- InAl2NSb2 in Imm2, orthorhombic: PET-MAD-S 1.6 (machine-learned potential) E_form -0.3 eV atom⁻¹